Computed values

We ran r²SCAN+rVV10 on the band of the Si-O stretch of OH bonded to Hf and Si (mixed with the motion of the slab's own bonds; one mode per cell) at the reacting site after the step B-O-H* + HfCl4 → B-O-HfCl3* + HCl (earlier: BCl3 binds at O-H and loses Cl as HCl, then H2O replaces the grafted group's Cl with OH, releasing HCl (twice)) on α-cristobalite SiO2(101) surface with 4.9 single silanol groups per nm² (1.6 nm² cell) (remark: not checked against measurements; the product may have lower forms) and found that its infrared intensity (per cell, field normal to the surface) is 82 km/mol.
When the band of the antisymmetric N-C stretch of CH3 bonded to N (mixed with the rock of CH3 bonded to N; one mode per cell) at the reacting site after the step Si-H* + Mo(NtBu)2(NMe2)2 → Si-Mo(NtBu)2(NMe2)* + HNMe2 on Si(100)-(2×1), with one H on each dimer atom (1.2 nm² cell) is calculated with r²SCAN+rVV10 (remark: not checked against measurements; the product may have lower forms), the infrared intensity (per cell, field normal to the surface) is 0.0 km/mol.